Simulation summary

Formula; Space group; System; Method; Remark; Result
Y6CrGe; Pmmn; -; DFT (r2SCAN); -; enthalpy of formation -0.22 eV atom⁻¹
CuWNO6; P-1; -; r2SCAN+rVV10; -; enthalpy of formation -1.28 eV atom⁻¹
Ba3Mo2As4; C2/m; -; DFT (r2SCAN); -; enthalpy of formation -0.94 eV atom⁻¹
Sc2TiN3; I4/mmm; -; isotropic Eliashberg theory in r2SCAN; -; r2SCAN-based critical temperature within the isotropic Migdal–Eliashberg formalism 1.3 K
HfAsN3; C2/m; -; DFT (r2SCAN); -; magnetic moment 0.00 μB per atom
RuSi2; P4/mmm; -; DFT (r2SCAN); -; "density 6.10 g/cm^3; cohesive energy per atom 5.62 eV atom⁻¹; Fermi-level density of states 0.246 per eV per atom"
RuWO4; I41md; -; r2SCAN+U; -; "shear modulus of elasticity 100 GPa; Young's modulus 265 GPa"
CoNi2In5; C222; -; DFT (r2SCAN); the magnetic order is undecided; magnetic moment 0.20 μB per atom
Se2S; C2; -; AFQMC on cohesion (with the RPA's size correction); -; "AFQMC cohesive energy 2.70 eV atom⁻¹; correlation fraction of the cohesive energy (E_coh^corr/E_coh) 75 %"
Al2Ge2O7; P2/m; -; DFT (r2SCAN); -; "shear modulus of elasticity 117 GPa; Young's modulus 298 GPa"
Rh2P; Fm-3m; -; DFT (r2SCAN); -; enthalpy of formation -0.84 eV atom⁻¹
LuCoC; P21/c; (210) slab, treated as non-magnetic; DFT (PBEsol); -; γ_surf 1.68 J/m²
MnFeB; Cmcm; -; DFT (r2SCAN); -; "largest local moment 3.14 μ_B; net magnetization 0.00 T; spin polarization ratio at the Fermi energy (absolute value) 0.00 %; energy advantage of parallel spin alignment over the best alternative arrangement -191 meV per magnetic atom"
ScFe2Al4; I4/mmm; -; revTPSS; the magnetic order is undecided; magnetic moment 0.46 μB per atom
LaYTe4; P4mm; treated as non-magnetic; r2SCAN+rVV10; -; atomic volume 30.4 Å3/atom
Rb2SbCl6; P4/mmm; -; HSEsol; -; "calculated direct band gap 1.08 eV; calculated band gap in the presence of spin-orbit coupling 0.69 eV; density 3.16 g/cm^3; formation energy with respect to competing phases 1 meV per atom"